Calculated properties

We ran WC on F6NaRbZn (P312) (in the RbNaHgF6 lattice) (remark: doubtful: a missing or small moment may come from starting with too little spin, or none) and found that its density of states within about 0.2 eV of the Fermi level is 1.674 states/eV per atom.
When LaPdCu2 (R3m) is calculated with AM05, the density of states within about 0.2 eV of the Fermi level is 0.497 states/eV per atom and the mean Fermi velocity is 4.194 10⁵ m/s.
When AlMnTe (F-43m) (in the MnRhTe lattice) is calculated with r2SCAN, the density of states within about 0.2 eV of the Fermi level is 0.825 states/eV per atom, the mean Fermi velocity is 4.381 10⁵ m/s, the spin polarisation near the Fermi level is -41.48 % and the largest spin moment on one atom is 3.694 μB.
We ran r2SCAN on TiV2RuN4 (P-3m1) and found that its density of states within about 0.2 eV of the Fermi level is 0.428 states/eV per atom.
We ran HSE06 on AlCuMo (I4mm) and found that its density of states within about 0.2 eV of the Fermi level is 0.345 states/eV per atom and its mean Fermi velocity is 5.760 10⁵ m/s.
We ran r2SCAN on AlCoHfRu (F-43m) and found that its density of states within about 0.2 eV of the Fermi level is 0.057 states/eV per atom, its shear modulus (Hill average) is 119.9 GPa, its Young's modulus (Hill average) is 301.1 GPa, its elastic constant C11 is 377.1 GPa, its elastic constant C12 is 119.4 GPa and its elastic constant C44 is 114.3 GPa.
We ran PBEsol on Ag3Hg4 (I4/mmm) and found that its density of states within about 0.2 eV of the Fermi level is 0.277 states/eV per atom.
We ran LDA on C2TiW (R3m) and found that its density of states within about 0.2 eV of the Fermi level is 0.068 states/eV per atom.